Calculated properties

[r²SCAN+rVV10] tin germanide (SnGe2) in C2/m, No. 12: DOS near EF (about ±0.2 eV) = 0.020 states/eV per atom
[DFT-PBEsol] Pd-Ag-Sn compound Pd2AgSn2 in P-3m1, No. 164, (10-10) face, 7.8-Å-thick slab: DOS near EF (about ±0.2 eV) = 0.390 states/eV per atom
[DFT-r2SCAN] Sc-Zr-Fe compound ScZr2Fe, (001)-oriented slab, with a thickness of about 8 Å, orientation given in the ordered crystal's own axes: DOS near EF (about ±0.2 eV) = 1.290 states/eV per atom
[optB88-vdW] Ba-Sr-Zn compound BaSr2Zn, (110)-oriented slab, around 8 Å in thickness, indices relative to the ordered structure's axes, outermost Ba exchanged for K: DOS near EF (about ±0.2 eV) = 1.048 states/eV per atom
[r²SCAN+D3(BJ)-ATM] Mg-La-Au-Zn compound Mg2LaAu4Zn in R-3m, No. 166: DOS near EF (about ±0.2 eV) = 0.458 states/eV per atom
[DFT-PBEsol] ytterbium cerium selenide (YbCeSe3) in Cmcm, No. 63 (remark: doubtful): DOS near EF (about ±0.2 eV) = 4.093 states/eV per atom
[DFT-PBEsol] Cu2GeSeTe2 in Imm2, No. 44: DOS near EF (about ±0.2 eV) = 0.249 states/eV per atom
[DFT-r2SCAN] scandium nickel aluminum silicide (Sc2NiAl4Si2), (001)-oriented slab, around 9 Å in thickness, indices relative to the ordered structure's axes, outermost Sc exchanged for Hf: DOS near EF (about ±0.2 eV) = 0.447 states/eV per atom